A neutral native oxygen interstitial in MgCdZn2O4 (Pm) (32-atom supercell) was studied in r2SCAN, where its largest displacement of a host atom equals 0.833 Å.
Within PBE, a neutral Li interstitial in 2H-SiC (P63mc) (36-atom cell) is found to have a largest displacement of a host atom of 0.102 Å.
A neutral hydrogen interstitial in spinel MgIn2O4 (28-atom supercell) was studied in r2SCAN, where its largest displacement of a host atom equals 0.379 Å.
A neutral native magnesium interstitial in rock-salt MgSe (Fm-3m) (32-atom supercell) was studied in PBEsol, where its largest displacement of a host atom equals 0.441 Å.
A neutral native oxygen interstitial in Sr2TiMoO6 (I4/m) (30-atom supercell) was studied in PBEsol, where its largest displacement of a host atom equals 1.035 Å.
Within LDA, a neutral oxygen interstitial in In3Sb (Pm-3m) (32-atom supercell) is found to have a largest displacement of a host atom of 0.083 Å.
A neutral hydrogen interstitial in ZrGa3 (C2/m) (32-atom supercell) was studied in PBE, where its largest displacement of a host atom equals 0.125 Å.
A neutral Si interstitial in CoNiSi4 (P4/mmm) (under -1% of biaxial strain in the (001) plane, 24-atom cell) was studied in PBEsol, where its largest displacement of a host atom equals 0.111 Å.